[r²SCAN+rVV10] cubic Li2Se (110) deposited on cubic LiAlGe (110): work per unit area to separate the interface into two free surfaces = 1.24 J m-2, minimum interfacial distance = 2.54 Å, interfacial dipole shift = -1.11 eV